DFT results

At the r²SCAN level, RbErTe₂ in R3̄m, no. 166 (fixed KErTe₂ cell) (remark: doubtful) shows a density of states within about 0.2 eV of the Fermi level of 1.261 states/eV per atom.

At the HISS level, W₂V₂CN₃ in Pm, no. 6 shows a density of states within about 0.2 eV of the Fermi level of 0.169 states/eV per atom.

According to GGA-PBEsol, MgScTa in I4mm, no. 107 has a density of states within about 0.2 eV of the Fermi level of 0.582 states/eV per atom, a mean Fermi velocity of 2.518 10⁵ m/s, a shear modulus (Hill average) of 33.37 GPa, a Young's modulus (Hill average) of 87.38 GPa, an elastic constant C11 of 177.4 GPa and an elastic constant C12 of 19.84 GPa.

According to rMS-RPBEl, L12 HfIr₃ has a density of states within about 0.2 eV of the Fermi level of 0.664 states/eV per atom and a mean Fermi velocity of 5.098 10⁵ m/s.